Calculated properties

Formula	Space group	Case	Theory	Remark	Change in work of separation per Se solute atom vs. the undoped crystal, without surface relaxation [eV]	Peak cohesive stress in unrelaxed cleavage, approximated by the stress at r2SCAN's peak-stress opening [GPa]	Relative change in peak traction compared with the pure crystal, estimated at the r2SCAN peak opening [%]
Cu	Fm-3m	cleavage through a sheet of Se on Cu sites in the (100) plane, 3.92 Se per nm² or 1 per 4 primitive cells of the plane, neutral cell, cut between atomic planes 1.79 Å apart	r2SCAN+rVV10 on r2SCAN geometries	not checked against measurements	-1.61	18.1	-28.2